Simulation summary

At the r2SCAN meta-GGA level, RhIrCuSn [F-43m, cubic] shows a Rh-4d N(EF) per eV per Rh atom of 0.51, an Ir-5d N(EF) per eV per Ir atom of 0.51, a Cu-3d N(EF) per eV per Cu atom of 0.16, a Sn-5s N(EF) per eV per Sn atom of 0.015 and a Sn-5p N(EF) per eV per Sn atom of 0.10.

At the r2SCAN meta-GGA level, La4Ni2GaGe4 [C2/m] shows a La-5d N(EF) per eV per La atom of 0.56, a La-4f N(EF) per eV per La atom of 0.078, a Ni-3d N(EF) per eV per Ni atom of 0.52, a Ga-4s N(EF) per eV per Ga atom of 0.041, a Ga-4p N(EF) per eV per Ga atom of 0.38 and a Ge-4s N(EF) per eV per Ge atom of 0.019.

At the r2SCAN meta-GGA level, Sr₃Au₄ [R-3, rhombohedral] shows a Sr-4d N(EF) per eV per Sr atom of 0.49 and an Au-5d N(EF) per eV per Au atom of 0.034.

At the r2SCAN meta-GGA level, MgPd2Sn [Fm-3m] shows a Pd-4d N(EF) per eV per Pd atom of 0.22, a Sn-5s N(EF) per eV per Sn atom of 0.080 and a Sn-5p N(EF) per eV per Sn atom of 0.54.